DFT results

compound	space group	functional	result
C2HN3	Cmc21	DFT (r2SCAN)	formation energy 0.25 eV atom⁻¹
NaAg5Se	P4/nmm	r2SCAN+rVV10	transport spin polarisation Pt (negative for minority spin) 0.0 %; r.m.s. velocity on the Fermi surface 8.36 10⁵ m/s; minimum plasma frequency over all directions 1.65 eV; bulk resistivity times mean free path, ρ0λ 26.2 10⁻¹⁶ Ω m²; best-axis ρλ product 19.1 10⁻¹⁶ Ω m²; ρλ figure of merit along the least favorable axis 101.4 10⁻¹⁶ Ω m²
CdSiP2	I-42d	r2SCAN+rVV10	orientation-averaged dn/dp -3.42 10⁻³ per GPa; largest stress-optical coefficient 39.1 per TPa; highest AO figure of merit for longitudinal acoustic waves 16.66 10⁻¹⁵ s³/kg; max. Brillouin FOM (n⁷p²/ρv) 158.5 10⁻⁹ m² s/kg
ThRu3Si2	P6/mmm	DFT (r2SCAN)	calculated band-gap energy 0.00 eV